DFT results

Calculations on Ga$_\text{i}$ in MgGa$_{2}$O$_{4}$ (P4$_{1}$22) with r2SCAN with HSE06 band edges yield a number of unpaired electrons in the +3 charge state of 0.00, a number of unpaired electrons in the +2 charge state of 1 and a number of unpaired electrons in the +1 charge state of 0.00.